Computed values

* LiMg6Ga2AlTe9 (P2/c, #13): r2SCAN+rVV10 shear modulus 15 GPa, Young's modulus 40 GPa
* Si4BC4P (R3m, #160), temperature: 300, grain: 20: r2SCAN+rVV10 lattice thermal conductivity along c at 300 K by the Boltzmann equation in r2SCAN 309.83 W/(m K)
* Ga19Sb15P4 (R3, #146): DFT (r2SCAN) bulk modulus 59 GPa
* double perovskite Sr2YBiO6: r2SCAN's harmonic phonons zero-point shift of the gap at a fixed lattice, with r2SCAN's phonons -513 meV, shift of the gap at 300 K at a fixed lattice, with r2SCAN's phonons -652 meV
* LaVSb3 (Pbcm): r2SCAN+rVV10 net magnetic moment 0.00 μB per atom
* Hf2TiSnB4 (P-6m2, #187): DFT (r2SCAN) resistivity at 300 K of a square wire 8 nm wide in r2SCAN 29.0 μΩ cm
* BeSnN2 (Pna21, #33): DFT (r2SCAN) calculated band gap 1.80 eV
* MgCo2O4 (magnesium cobaltite) (Fd-3m, #227): DFT (r2SCAN) density 5.19 g/cm³, energy above competing phases -32 meV/atom, cohesive energy 5.06 eV/atom
* Tb5O4F7 (Pc, #7), temperature: 300: Boltzmann equation in PET-OMat, on a structure that the potential relaxed and DFT didn't share of the lattice thermal conductivity that is tunnelling between modes at 300 K by the Boltzmann equation in a learned potential 28.00 %, share of the heat-carrying phonons' scattering that is by four-phonon collisions at 300 K by the Boltzmann equation in a learned potential 5.0 %, free path beyond which half of the heat is carried at 300 K by the Boltzmann equation in a learned potential 13.2 nm, lattice thermal conductivity along a at 300 K by the Boltzmann equation in a learned potential 1.60 W/(m K), lattice thermal conductivity along b at 300 K by the Boltzmann equation in a learned potential 1.63 W/(m K), lattice thermal conductivity along c at 300 K by the Boltzmann equation in a learned potential 2.45 W/(m K)
* SrSnSe2 (R-3m, #166): r2SCAN+rVV10 hole mass in the lightest direction 0.34 mₑ, hole mass in the heaviest direction 0.42 mₑ, density-of-states mass of the holes 0.36 mₑ, holes' distance to the next band at their edge 1.36 eV, holes' least distance to the next band, among the states near their edge 1.25 eV, distance from the holes' edge to the other spin's 0.00 eV
* InS9 (R-3): r2SCAN, harmonic lowest optical phonon at Γ (negative if imaginary) by r2SCAN 45 cm⁻¹, highest phonon at Γ without the LO shift by r2SCAN 513 cm⁻¹, lowest phonon among the waves that double the cell (negative if imaginary) by r2SCAN 24 cm⁻¹, most imaginary phonon (negative, or 0 if there is none) by r2SCAN 0 cm⁻¹, top of the phonon spectrum by r2SCAN 517 cm⁻¹, mean phonon frequency by r2SCAN 215 cm⁻¹
* Al6Sb4Te3 (Imm2, #44), temperature: 300: r2SCAN+rVV10 lattice thermal conductivity in its best direction at 300 K by the Boltzmann equation in r2SCAN 10.05 W/(m K), mean lattice thermal conductivity with one isotope of each element at 300 K by the Boltzmann equation in r2SCAN 5.47 W/(m K), share of the heat-carrying phonons' scattering that is by four-phonon collisions at 300 K by the Boltzmann equation in r2SCAN 14.7 %, free path beyond which half of the heat is carried at 300 K by the Boltzmann equation in r2SCAN 41.7 nm, lattice thermal conductivity along a at 300 K by the Boltzmann equation in r2SCAN 10.05 W/(m K), lattice thermal conductivity along b at 300 K by the Boltzmann equation in r2SCAN 3.58 W/(m K)
* Mn2HF3 (P42/m, #84): r2SCAN+U shear modulus 29 GPa, Young's modulus 78 GPa
* Y6Al2O (Fm-3m, #225), spin-orbit: if heavy: r2SCAN with the coupling to phonons Sommerfeld coefficient γ in r2SCAN, with any correction for spin-orbit coupling 23.12 mJ/(mol K²)
* Ca3Mn2W2O12 (P1): HSE06, on the structure from r2SCAN+U, of the electrons alone, at long wavelengths birefringence 0.184, refractive index 2.205
* V2W2O11 (P21/c, #14), temperature: 300: r2SCAN+U share of the heat-carrying phonons' scattering that is by four-phonon collisions at 300 K by the Boltzmann equation in r2SCAN+U 14.7 %, free path beyond which half of the heat is carried at 300 K by the Boltzmann equation in r2SCAN+U 4.0 nm
* LiVO3 (lithium metavanadate) (R3c, #161): DFT (r2SCAN) net magnetic moment 0.00 μB per atom
* NaTaO3 (R-3c): r2SCANh calculated least direct gap 4.07 eV, calculated band gap with spin-orbit coupling 3.93 eV, density 7.13 g/cm³, energy above competing phases -52 meV/atom [lab value: NaTaO3 (Pnma): density = 7.127 g/cm³ (single crystal); NaTaO3 (orthorhombic, Pnma): band gap = 4.1 eV (direct); NaTaO3 (perovskite, Pnma): band gap = 3.96 eV]
* Li2HfAs2 (P-3m1, #164): HSEsol calculated band gap 0.00 eV
* Sc2AsSe (P4/mmm): DFT (r2SCAN) density 4.96 g/cm³, energy above competing phases 17 meV/atom, states at Fermi level 0.38 per eV per atom
* HgSi2O5 (Pbcn, #60): r2SCAN0 volume 14.6 Å³ per atom
* Lu3As2Se (Immm, #71): DFT (r2SCAN) bulk modulus 88 GPa
* Bi2Hg4TaF12 (P1): r2SCAN+rVV10 net magnetic moment 0.00 μB per atom
* BeSi2B2 (Pnma, #62): DFT (r2SCAN) formation energy 0.08 eV per atom
* Sr4Zn4Sn18Ge (I-43m): DFT (r2SCAN) density 5.76 g/cm³, energy above competing phases 55 meV/atom, cohesive energy 3.00 eV/atom
* ScWB4 (Pbam, #55), (010) surface: DFT (r2SCAN) surface energy 2.91 J/m²
* Tl2SiTe3 (Pnma, #62): vdW-DF-cx volume 32.2 Å³ per atom
* Cs2LiAs7 (R3m, #160): r2SCAN+rVV10 formation energy -0.39 eV per atom
* CoSc6N4 (I4/mmm, #139), (110) surface: DFT (r2SCAN) surface energy 1.43 J/m²
* AgGaSi2P4 (I-4, #82): an optimally tuned hybrid with spin-orbit coupling calculated band gap 1.77 eV
* MoCoGa (F-43m): r2SCAN+rVV10 formation energy -0.08 eV per atom
* FeTlAlH6 (C2/m, #12), (130) surface, spin polarisation off: r2SCAN+rVV10 (remark: may be polar) surface energy 0.26 J/m²